Simulation summary

- hexagonal YNi$_{3}$Si$_{2}$ (20-21) surface (P6/mmm): r2SCAN surface formation energy 1.7 J/m^2